Simulation summary

Q: What does B3LYP-D4/C-PCM give for Si(SiH3)3-NHSiH3(aq) (before any attack on the bond shown by the dash)?
A: The Si–N distance to the leaving group is 1.745 Å.

Q: What does B3LYP-D4/C-PCM give for the first intermediate (INT1) in the aqueous reaction of H3PO4 with SiF3-NHSi(OH)3 (silicon nitride cluster model, Si-N scission) (3 further explicit waters, etchant at 1 mol/L, associative path; at this point: adduct)?
A: The Si–N distance to the leaving group is 1.714 Å, the interatomic distance between Si and O in the new bond is 1.833 Å and the angle between the newly formed bond and the leaving-group bond is 89 degrees.

Q: What does B3LYP-D4/C-PCM give for intermediate 1 in the scission of the Si-N bond of SiCN (cluster model SiF3-N(CH3)SiH3) by H3PO4 in an aqueous medium (3 further explicit waters, etchant at 1 mol/L, associative path; at this point: adduct)?
A: The Si–N distance to the leaving group is 1.717 Å, the interatomic distance between Si and O in the new bond is 1.832 Å and the angle between the newly formed bond and the leaving-group bond is 89 degrees.

Q: What does B3LYP-D4/C-PCM give for the fourth transition state in the aqueous cleavage of the Si-N bond of Si(NH2)3-N(CH3)SiH3 (a cluster model of SiCN) by HF with H3O⁺ (3 further explicit waters, etchant at 1 mol/L, its parts already together, associative path; at this point: Si-F forms)?
A: The Si–N distance to the leaving group is 1.725 Å, the imag. freq. (abs. value) is 100 1/cm, the internuclear distance of the nascent Si–F bond is 2.659 Å and the attack angle relative to the bond to the leaving group is 169 degrees.

Q: What does B3LYP-D4/C-PCM give for the first intermediate in the aqueous cleavage of the Si-N bond of Si(NHSiH3)(NH2)2-NH2 (a cluster model of silicon nitride) by H3PO4 with H3O⁺ (3 further explicit waters, etchant at 1 mol/L, its parts already together, associative path; at this point: adduct)?
A: The Si–N distance to the leaving group is 1.732 Å, the interatomic distance between Si and O in the new bond is 1.688 Å and the angle between the newly formed bond and the leaving-group bond is 118 degrees.

Q: What does B3LYP-D4/C-PCM give for the intermediate in the aqueous cleavage of the Si-N bond of Si(OH)3-NH2 (a cluster model of silicon nitride) by H3PO4 (no further explicit waters, etchant at 1 mol/L, associative path; at this point: adduct)?
A: The Si–N distance to the leaving group is 1.956 Å.

Task: estimate the B3LYP-D4/C-PCM result for the first transition state in the aqueous cleavage of the Si-N bond of Si(CH3)(OH)2-NHSiH3 (a cluster model of SiCN) by OH⁻ with N(CH3)4⁺ (3 further explicit waters, etchant at 1 mol/L, its parts already together, associative path; at this point: Si-O forms and H transfer).
Answer: Si–N distance to the leaving group 1.730 Å, imag. freq. (abs. value) 142 1/cm, internuclear distance of the nascent Si–O bond 2.428 Å and attack angle relative to the bond to the leaving group 80 degrees

Task: estimate the B3LYP-D4/C-PCM result for the first transition state in the aqueous cleavage of the Si-N bond of Si(SiH3)2(NH2)-NHSiH3 (a cluster model of silicon-rich nitride) by HF with H3O⁺ (3 further explicit waters, etchant at 1 mol/L, its parts already together, associative path; at this point: Si-F forms and 2 H transfers).
Answer: Si–N distance to the leaving group 1.722 Å, imag. freq. (abs. value) 141 1/cm, internuclear distance of the nascent Si–F bond 2.406 Å and attack angle relative to the bond to the leaving group 84 degrees

Task: estimate the B3LYP-D4/C-PCM result for the second transition state in the aqueous cleavage of the Si-N bond of Si(NH2)(OH)2-NHSiH3 (a cluster model of silicon nitride) by HO2⁻ (keeping its O-O bond) (3 further explicit waters, etchant at 1 mol/L, associative path; at this point: H transfer).
Answer: Si–N distance to the leaving group 1.927 Å and imag. freq. (abs. value) 951 1/cm

Q: What does B3LYP-D4/C-PCM give for the first transition state in the aqueous cleavage of the Si-N bond of Si(NH2)(OH)2-N(SiH3)2 (a cluster model of silicon nitride) by two HF (3 further explicit waters, etchant at 1 mol/L, its parts already together, associative path; at this point: Si-F forms)?
A: The Si–N distance to the leaving group is 1.710 Å, the imag. freq. (abs. value) is 133 1/cm, the internuclear distance of the nascent Si–F bond is 2.380 Å and the attack angle relative to the bond to the leaving group is 85 degrees.

Q: What does B3LYP-D4/C-PCM give for the second intermediate in the aqueous cleavage of the Si-N bond of SiH(OH)2-NHSiH3 (a cluster model of silicon nitride) by HO2⁻ (keeping its O-O bond) (3 further explicit waters, etchant at 1 mol/L, associative path; at this point: adduct)?
A: The Si–N distance to the leaving group is 2.147 Å.

Task: estimate the B3LYP-D4/C-PCM result for TS2 for Si–N bond cleavage in Si(NH2)2(OH)–NHSiH3 (silicon nitride cluster model) by HF2⁻ in water (6 further explicit waters, etchant at 1 mol/L, associative path; at this point: 3 H transfers).
Answer: Si–N distance to the leaving group 1.814 Å and imag. freq. (abs. value) 1078 1/cm

Q: What does B3LYP-D4/C-PCM give for the first transition state in the aqueous cleavage of the Si-N bond of SiF2-NH in the ring SiF2NH(SiH2NH)3 (a cluster model of silicon nitride) by HF (3 further explicit waters, etchant at 1 mol/L, associative path; at this point: Si-F forms and H transfer)?
A: The Si–N distance to the leaving group is 1.703 Å, the imag. freq. (abs. value) is 179 1/cm, the internuclear distance of the nascent Si–F bond is 2.385 Å and the attack angle relative to the bond to the leaving group is 82 degrees.

Q: What does B3LYP-D4/C-PCM give for the second transition state in the aqueous cleavage of the Si-N bond of SiCl(OH)2-NHSiH3 (a cluster model of nitride with leftover Cl) by H2F3⁻ (3 further explicit waters, etchant at 1 mol/L, associative path; at this point: H transfer)?
A: The Si–N distance to the leaving group is 1.792 Å and the imag. freq. (abs. value) is 921 1/cm.